{"compound": "the reaction Al(N(CH3)2)3* + RhCl(PF3)2* → Al(N(CH3)2)3Cl* + Rh(PF3)2* on Al/Rh-terminated RhAl(110)", "method": "r2SCAN+rVV10//rev-vdW-DF2", "remark": "the same calculation in rev-vdW-DF2 missed its lab check; the saddle is only one stage's, and another may be higher; a much lower path may exist; DFT didn't follow the whole path", "ΔE‡ from the separately adsorbed reactants [eV]": 2.22}
{"compound": "amorphous multicomponent oxide with In, Ga and Zn cations in a mole ratio of 10:1:1", "system": "Zn atom (bonded to 3 O; to 4 O without the defect; 3.50 Å from the defect) at interstitial H (charge -1; as H on metal; nearest metals In at 1.8 Å, In at 2.0 Å, Ga at 3.2 Å, In at 3.3 Å and Zn at 3.5 Å)", "method": "r2SCAN", "remark": "not checked against measurements; a learned potential made the glass; usually not the lowest form at this charge; without the cell's charged background, about 0.2 eV higher per unit of positive charge; with the core hole its sign may differ", "initial-state Zn 1s core-level binding energy shift relative to the Zn average in the defect-free film [eV]": 0.32, "initial-state contribution to the Zn 1s binding energy shift, referenced to the same atom with no defect present [eV]": 0.07}
{"compound": "the gas-phase dissociation RhHF2⁻ → RhHF + F⁻", "method": "ωB97M-V//ωB97X-D3(BJ)", "remark": "not checked against measurements", "dissociation energy at 0 K [eV]": 3.50}
{"compound": "fourth transition state in the aqueous cleavage of the Si-Si bond of SiH2(OH)-SiF3 (a cluster model of silicon) by HF2⁻", "system": "3 further explicit waters, etchant at 1 mol/L, associative path; at this point: H transfer", "method": "B3LYP-D4/C-PCM", "Si(central)–Si(leaving) bond length [Å]": 4.483, "unsigned wavenumber of the imaginary mode [cm-1]": 929}
{"compound": "shorted BaTiO3-based FeCAP (P4mm phase, (001) orientation) with Pd(001) electrodes", "system": "16 cation-containing layers, TiO2/BaO lower/upper terminations, face-centred cubic Pd strained into registry with the film, atomically abrupt, monodomain, after spontaneous down-to-up polarization reversal", "method": "HSE06 band edges on the r2SCAN+rVV10 line-up", "remark": "this method missed its lab check", "Schottky barrier for electrons ΦBn (P away from the contact) [eV]": 0.97, "electron injection barrier at the electrode to which the polarization points [eV]": 1.10, "hole injection barrier at the electrode from which the polarization points away [eV]": 2.37, "hole barrier Φh at the interface with positive bound polarization charge [eV]": 2.23}
{"compound": "iodine transfer from adsorbed Al(CH3CH(CH2)CH3)I to the Al/Sc-terminated Al3Sc(111) surface leaving adsorbed Al(CH3CH(CH2)CH3)", "method": "harmonic transition-state theory on RPBE//rev-vdW-DF2", "log10 kf(200 °C) in s⁻¹": 11.5, "log10 kf(300 °C) in s⁻¹": 11.7, "log10 kf(400 °C) in s⁻¹": 11.8, "300 °C reverse rate constant per site at unit coverages, log10(k/s⁻¹)": 10.6}
{"compound": "gas-phase dissociation GaMe2(OSiH3)⁻ → GaMe(OSiH3) + CH3⁻", "method": "ωB97M-V//ωB97X-D3(BJ)", "remark": "not checked against measurements", "dissociation energy at 0 K [eV]": 3.39}
{"compound": "β-Si3N4(0001) with NH2 and NH coverages of 6.0 and 6.0 nm⁻²", "system": "band of the antisymmetric N-H stretch of hydrogen-bonded NH2 bonded to Si (the lower in wavenumber of 2 such; 3 modes per cell) at the reacting site after the step N-MoF5* + NH3 → N-MoF4(NH2)* + HF (earlier: MoF6 binds at N-H and loses F as HF; one surface proton had also moved), A_cell = 1.5 nm²", "method": "rev-vdW-DF2", "remark": "such values missed their lab check in r2SCAN+rVV10; the product may have lower forms", "intensity-weighted centroid of the harmonic frequencies [cm-1]": 3459}
{"compound": "InGaZnO4", "space_group": "P2/m", "system": "Sb on Ga's site, with its cations ordered, in its lowest form at each charge", "method": "DD-r2SCAN", "remark": "not checked against measurements", "relaxation volume in charge state 0 [Å³]": 11.9, "rate of change of formation energy with (001) in-plane biaxial tensile strain at charge 0 [meV/%]": -88, "dE_f/dε (uniaxial stress ∥ [100], tensile ε > 0, q = 0) [meV/%]": 40}
{"compound": "gas-phase dissociation AlMe2(NMe3)⁻ → AlMe(NMe3) + CH3⁻", "method": "ωB97M-V//ωB97X-D3(BJ)", "remark": "not checked against measurements", "dissociation energy at 0 K [eV]": 2.38}
{"compound": "second transition state of F⁻ attack on the HfO2 model cluster Hf(OH)3-OHf(OH)3 in aqueous solution (Hf–O cleavage pathway)", "system": "no further explicit waters, etchant at 1 mol/L, a path on which the metal first binds the new group; at this point: H transfer", "method": "B3LYP-D4/C-PCM", "interatomic distance r(Hf-O) for the bond to the departing group [Å]": 2.120, "unsigned wavenumber of the imaginary mode [cm-1]": 1299}
{"compound": "O vacancy in the vicinity of the a-Al2O3/a-ZrO2 interface", "system": "5.4 Å deep in the a-ZrO2 layer measured from interface 1, bonded to 3 Zr", "method": "r2SCAN", "remark": "one site in one model; a metastable level in HSE06; the glass itself may hold the carrier; the same calculation in HSE06 missed its lab check", "thermodynamic transition level ε(+1/0) relative to the valence band maximum of amorphous ZrO2 [eV]": 3.33}
{"compound": "amorphous In-Ga oxide (In:Ga = 2:1)", "system": "O atom (bonded to 4 In; to 5 In without the defect; 2.90 Å from the defect) at interstitial H (charge +1; as a hydroxyl; nearest metals In at 2.6 Å, In at 2.6 Å, In at 2.9 Å, In at 3.2 Å and Ga at 3.4 Å)", "method": "LAK on r2SCAN geometries", "remark": "such values missed their lab check; a learned potential made the glass", "oxygen-17 quadrupolar coupling C_Q [MHz]": -1.93}
{"compound": "bare W(110)", "system": "tetrakis(dimethylamido)hafnium adsorbed on a full inhibitor layer of 1,3-diisopropylimidazol-2-ylidene (bound by IiPr → C9H15N2* + ½ H2; 1.3 per nm²), 1.48 nm² cell, gas at 10 Pa", "method": "transition-state theory on r2SCAN+rVV10", "remark": "not checked against measurements; the reference layer relaxed to a lower form; with estimated vibrations", "log10(θ) at adsorption-desorption equilibrium for the intact molecule, 250 °C, reactions ignored": -5.4}
{"compound": "initially clean MgO(100) with 0.7 adsorbed HF molecules per nm²", "system": "A = 1.41 nm² per surface cell", "method": "r2SCAN+rVV10", "q_H from Bader charge analysis, averaged over added H with 1 O in the first coordination shell [e]": 0.64, "average H–O bond length of added H bonded to 1 O [Å]": 1.041}
{"compound": "HfO2(s)", "space_group": "P21/c", "system": "etch reaction HfO2(s) + 4 iPrOH(g) → Hf(OiPr)4(g) + 2 H2O(g)", "method": "r2SCAN+rVV10", "overall reaction energy per removed atom [eV]": 1.79}
{"compound": "Hf0.5Zr0.5O2 (Pca2₁)", "system": "uniform switching with polar-spacer interchange, (111) film, ε_biax = +3%, one quasirandom Hf16Zr16O64 cell", "method": "PBEsol", "remark": "not checked against measurements", "half the switched polarization along c [μC/cm²]": 44.8}
{"compound": "gaseous HNO3", "system": "name: nitric acid", "method": "ωB97M-V//ωB97X-D3(BJ)", "O 2p weight in the hole orbital created by vertical ionization [%]": 99, "r_rms of the orbital vacated on vertical ionisation [Å]": 1.3}
{"compound": "the gas-phase dissociative electron attachment e⁻ + SnCl3(OiPr) → SnCl3 + OiPr⁻", "method": "PBE0-D3(BJ)//ωB97X-D3(BJ)", "remark": "not checked against measurements", "thermochemical threshold at 0 K [eV]": 1.33}
{"compound": "gaseous CF2ICF2I⁻", "system": "doublet, in loosely held pieces, anion of: tetrafluoro-1,2-diiodoethane", "method": "ωB97X-D3(BJ)", "d_min(C–I) [Å]": 3.715, "d_min(C–F) [Å]": 1.318, "C–C distance [Å]": 1.318}
{"compound": "YIrSn", "space_group": "Pnma", "system": "geometry optimized at the r²SCAN level, axis convention b < a < c", "method": "PBEsol", "ballistic conductance per unit area across the (111) plane [×10¹⁵ S/m²]": 0.462}
{"compound": "polar orthorhombic (Pca21) Hf0.5Zr0.5O2 with Y on 6.25% of the cation sites and compensating vacancies on 1.56% of the O sites", "system": "ε = 0% (biaxial), (001) film, Hf15Zr15Y2O63 SQS supercell, uniform P reversal, oxygen moving across the cation planes via a Pbcm structure", "method": "PBEsol", "remark": "the same calculation in r2SCAN+rVV10 missed its lab check; real films switch at far lower fields", "intrinsic switching field from the maximum slope of the energy path, forward [MV/cm]": 17.7, "backward-switching intrinsic Ec, from the steepest gradient of the energy–polarization path [MV/cm]": 16.9}
{"compound": "gaseous SnCl3(NSi2H6)", "system": "name: trichloro(disilylamido)tin", "method": "ωB97M-V//ωB97X-D3(BJ)", "contribution of chlorine 3p atomic orbitals to the molecular orbital holding the excess electron in the relaxed anion [%]": 42, "contribution of tin 5s atomic orbitals to the molecular orbital holding the excess electron in the relaxed anion [%]": 31, "contribution of tin 5p atomic orbitals to the molecular orbital holding the excess electron in the relaxed anion [%]": 18, "r_rms of the extra electron's orbital in the relaxed anion [Å]": 2.3}
{"compound": "loss of C2H4 from Ir(C2H4)2 to give Ir(C2H4) in the gas phase", "method": "B2GP-PLYP-D3(BJ)//ωB97X-D3(BJ)", "remark": "not checked against measurements", "BDE at 0 K [eV]": 2.30}